| Formula | Space group | Theory | Result | lab value |
|---|---|---|---|---|
| SnSe (tin selenide) | #36 | vdW-DF-cx | formation energy -0.45 eV per atom | SnSe (SOL-B): formation enthalpy -22.6 kcal/mol (298 K) |
| Nb-Re-Ir compound Nb₂ReIr | #225 | DFT-r2SCAN | magnetic moment 0.00 μB per atom | - |
| NaCoPO₄ | #7 | DFT-PBE | largest atomic moment 2.38 μB; magnetisation 0.00 T; lead of parallel spins over the best other order -2 meV per magnetic atom | - |
| Ag2Cu7O8 | Pmmm | DFT-r2SCAN | largest atomic moment 0.62 μB | - |